First-principles data

LaPd6B (R-3m) by r²SCAN → interband ε2 (3 eV) 15, interband ε2 (5 eV) 8.1